With r2SCAN+rVV10 on rev-vdW-DF2 geometries, we obtain for an ordered monolayer of the thiol C11H24OS (R-SH → RS* + H*, R = 11-hydroxyundecyl, H* on a surface anion) on bare monoclinic HfO2(001) (remark: this kind of calculation missed its lab check; at one density or more, includes a rearrangement of the surface) a surface density that minimises the energy per molecule, of the two values 2.53 and 3.79 of 3.79 molecules/nm².
With ωB97M(2)//PBE0-D3(BJ), we obtain for the gas-phase reaction ReBr6 → ReBr5 + Br (remark: spin-orbit coupling is treated only roughly) a DH_298 (bond dissociation enthalpy) of 61.5 kJ/mol.
Calculations on a Zn atom (bonded to 5 O at 2.05 to 2.18 Å) in a-GaZnO (Ga:Zn = 1:5) (defect-free quenched configuration #1) with LAK on r2SCAN geometries (remark: such values missed their lab check; a learned potential made the glass) yield a ⁶⁷Zn quadrupole coupling constant (C_Q) of 16.1 MHz.
Calculations on near-interfacial H_i defect in an a-SiO2/a-InGaZnO4 stack (site in a-InGaZnO4 at 4.0 Å from interface no. 2, bound to 1 O in the +1 state and to 1 Ga in the -1 state) with DFT-HSE06 (remark: one site in one model; its depth differs with its charge) yield a spin-only total magnetic moment of the supercell, charge state +1 of 0.00 μB, a minimum bond length at the H atom (H–O bond), charge state +1 of 1.012 Å and an IAO-based partial atomic charge on H at total charge +1 of 0.35 e.
Calculations on an O atom (neighbours Ga at 1.84 Å (which has 4 O), Ga at 1.90 Å (5 O), Ga at 1.91 Å (5 O)) in amorphous Ga2O3 (defect-free, quenched sample 1, 1 eV broadening, energy scale calibrated to ZnO's measured peak) with r2SCAN with a full core hole (remark: such values missed their lab check; a learned potential made the glass) yield an oxygen K-edge photoabsorption onset (defined by σ reaching 0.25 Mb) of 533.04 eV, an O K-edge absorption centroid position in the 528–548 eV window of 538.98 eV, an energy of the 1st of 4 peaks in the oxygen K-edge X-ray absorption spectrum of 535.3 eV, an O K-edge NEXAFS peak energy (2nd peak out of 4) of 538.1 eV, an energy of the 3rd of 4 peaks in the O K-edge XAS spectrum of 541.1 eV and an energy position of peak 4 of 4 in the O K-edge X-ray absorption near-edge structure of 545.3 eV.
With ωB97M-V/SMD//B3LYP-D4, we obtain for the aqueous Si-Si bond oxidation reaction SiHF2-SiH3 + H2O2 (cluster model of silicon) (reactants plus 3 explicit H2O, etchant conc. 1 M, multistep oxidative route) (remark: this method missed its lab check) a Gibbs free energy barrier at 25 °C (largest rise from the reactants or any preceding minimum) of 61.0 kJ/mol, a log10 of the per-bond transition state theory rate in s⁻¹ at 25 °C in 1 M etchant of 2.1 and a base-10 logarithm of the second-order rate constant per bond in L/(mol·s) from the Eyring equation at 25 °C and infinite dilution of 2.1.
With rev-vdW-DF2//PBE0-D3(BJ), we obtain for the gas-phase reaction AlH3 → AlH + H2 (remark: the same calculation in ωB97M-V missed its lab check on main-group barriers) an activation enthalpy at 298 K (one step) of 230.6 kJ/mol.
Calculations on an O atom (bonded to 2 In and 1 Zn; 3.61 Å from the defect) at an O vacancy holding two H (charge 0; as two H on metals; the missing O was bonded to 4 In; nearest metals In at 2.1 Å, In at 2.2 Å, In at 2.7 Å, In at 3.0 Å and In at 3.5 Å) in a-InZnO (In:Zn = 2:1) with HSE06 on r2SCAN geometries (remark: such values missed their lab check; a learned potential made the glass; the structure isn't a minimum in HSE06) yield an electric quadrupole coupling constant C_Q of the O-17 nucleus of 5.40 MHz.
Calculations on a Ga atom (neighbours O at 1.91, 1.95, 2.03 and 2.16 Å; nearest metal Ga at 2.86 Å; 2.02 Å from the defect) with the most spin in its sphere at an O vacancy (charge +1; the missing O was bonded to 2 Ga and 2 Zn; nearest metals Ga at 2.0 Å, Ga at 2.1 Å, Zn at 2.5 Å, Zn at 2.7 Å and Ga at 3.1 Å) in amorphous Ga-Zn oxide (Ga:Zn = 5:1) with DFT-r2SCAN (remark: a learned potential made the glass; this form is never the stable one in HSE06) yield a local s spin magnetization inside the PAW sphere of 0.193 electrons, an α minus β p-electron population in the atom's PAW sphere of 0.081 electrons and a local d spin magnetization in the PAW sphere of -0.004 electrons.
With r2SCAN + transition-state theory with r2SCAN vibrations, we obtain for the Al adatom on Al/Zr-terminated CrB-type ZrAl(001) (ideal cut) (remark: this method missed its lab check on pure metals' adatoms; may include the magnetism of the slab's underside; no saddle was resolved above the path's highest minimum; the saddle point is unconfirmed; uses lower magnetic states in which it wasn't relaxed; this ideal face wouldn't be stable in equilibrium) a log10 of the defect diffusivity perpendicular to [100] in cm²/s at 300 °C of -17.3.
Calculations on dissociative electron attachment to gas-phase VO producing V⁻ and O with r2SCAN-D4//ωB97X-D3(BJ) (remark: not checked against measurements) yield a thermodynamic threshold (T = 0 K) of 6.22 eV.
Calculations on the etch step (*C)SiH3 + H(g) → *CH + SiH3(g) (H• breaking the last Si-C back bond, from the C side; once the site has reacted with 2 H2) on 4H-SiC(0001) surface with each topmost Si atom terminated by one H atom (0.98 nm² surface cell) with RPBE//r2SCAN+rVV10 (remark: not checked against measurements; may include the relief of strain in an etched pit; on the hexagonally stacked one of this polytype's two terraces) yield a ΔE_rxn with reactants and products at infinite separation of -2.64 eV.
With PW6B95-D3(BJ)//ωB97X-D3(BJ), we obtain for the gas-phase reaction HfCp2Cl2 + B(OH)(OSiH3)2 → Hf(OB(OSiH3)2)CpCl2 + CpH (second reactant: a molecular model of boron's hydroxyl; surface modeled: silica) (remark: not checked against measurements) a ΔH of reaction at 298 K of 7.7 kJ/mol.
With harmonic transition-state theory on rev-vdW-DF2, we obtain for Al(CH3)2Cl(a) → Al(CH3)2(a) + Cl(a) on the Al-terminated (110) face of Al3Ti (remark: this method missed its lab check on barriers; only an estimate, as no saddle converged) a log10 of the reverse rate coefficient in s⁻¹ per surface site at 300 °C, for unit coverages of the reacting species of 12.3 and a log10 of the fraction of gas-phase collisions with the surface that lead to reaction at 300 °C of 0.0.
Calculations on a surface Ni atom (bonded to 5 Si, and to W of the adsorbate; 0.1 Å below the adsorbate-free surface's top heavy atom) beside reacted WCl6 (split into Cl4W (on Ni and Si) and 2 × Cl (on Si)) on bare NiSi (010) substrate (Pnma axes, b < a, c) (0.89 nm⁻² coverage) with r2SCAN on r2SCAN+rVV10 geometries (remark: the thin slab distorts; the surface is metastable, as it has a lower form; other products may be lower) yield a Ni Bader charge (ground state) of -0.34 e and a q_Bader(Ni) with the core hole (hole charge included) of 0.00 e.
With ωB97X-D3(BJ), we obtain for the gas-phase oxidative addition W(CO)5 + SiH2Cl2 → WH(SiHCl2)(CO)5 (remark: the bond is only partly broken in the product) a 298 K reaction entropy at 1 bar of -166.5 J/(mol K) and a ΣZPE(products) − ΣZPE(reactants) of 3.1 kJ/mol.
Calculations on an O atom (bonded to 2 In and 1 Zn; 3.63 Å from the defect) at interstitial H (charge +1; as a hydroxyl; nearest metals In at 2.6 Å, Zn at 2.7 Å, Zn at 2.7 Å, Zn at 2.7 Å and Ga at 3.3 Å) in low-density non-crystalline InGaZnO4 (mass density 5.24 g/cm³) with HSE06 on r2SCAN geometries (remark: such values missed their lab check; a learned potential made the glass) yield an electric quadrupole coupling constant C_Q of the O-17 nucleus of 5.56 MHz.
Calculations on gaseous GeF3(OH2) (name: aquatrifluorogermanium) with ωB97M-V//ωB97X-D3(BJ) (remark: not checked against measurements) yield an adiabatic ionization energy of 7.76 eV.
With rev-vdW-DF2, we obtain for Cl/ε-TaN(10-11) (atomic adlayer, N-terminated substrate) (surface cell area 1.12 nm²) a Φ(θ = 7.1 nm⁻²) of 5.88 eV, a mean Bader partial charge summed over each adsorbate, at 7.1 adsorbates per square nanometer of -0.55 e, a Φ(θ = 8.0 nm⁻²) of 5.81 eV, a mean Bader partial charge summed over each adsorbate, at 8.0 adsorbates per square nanometer of -0.55 e, a Φ(θ = 8.9 nm⁻²) of 5.70 eV and a mean Bader partial charge summed over each adsorbate, at 8.9 adsorbates per square nanometer of -0.54 e.
Calculations on wurtzite AlN with Mg on 25% of the cation sites and Zr on 25% of the cation sites (stress-free, one quasi-random Al24Mg12Zr12N48 cell) with DFT-HSE06 (remark: the same calculation in r2SCAN+rVV10 missed its lab check) yield an ε∞ perpendicular to c of 4.96 and an optical dielectric constant along the c-axis of 5.19.
With r2SCAN+rVV10, we obtain for adsorption structure of MoOCl4 on bare, non-hydroxylated β-Mo2N(001) (non-dissociative adsorption, θ = 0.69 nm⁻²) (remark: the surface is metastable, as it has a lower form) a d(Mo_ads–Mo_surf), shortest of 2.91 Å, a min. d(Cl–Mo), adsorbate Cl to surface Mo of 2.42 Å, a min. d(O–Mo), adsorbate O to surface Mo of 2.01 Å, a largest Δr(Mo–Cl) upon adsorption of 0.310 Å and a largest Δr(Mo–O) upon adsorption of 0.143 Å.
Calculations on wurtzite AlN with Ca on 16.7% of the cation sites and Ti on 16.7% of the cation sites ((0001) film at -3% biaxial strain, one quasi-random Al32Ca8Ti8N48 cell, single domain) with DFT-PBEsol (remark: not checked against measurements) yield an elastic tensor component C11 of 293 GPa, an elastic tensor component C12 of 149 GPa, an elastic tensor component C13 of 121 GPa, an elastic tensor component C33 of 284 GPa and an elastic tensor component C44 of 62 GPa.
Calculations on the gas-phase reaction PPh3 → PPh2 + Ph with ωB97M(2)//PBE0-D3(BJ) (remark: not checked against measurements) yield a DH_298 (bond dissociation enthalpy) of 350.0 kJ/mol.
Calculations on a v_Al center in HfAl3 [I4/mmm] (D0_22 structure) with r2SCAN + transition-state theory with r2SCAN vibrations (remark: this method missed its lab check on diffusion in compounds) yield a log₁₀(Dd / cm² s⁻¹) of the defect itself at 300 °C, perpendicular to the c axis of -11.9.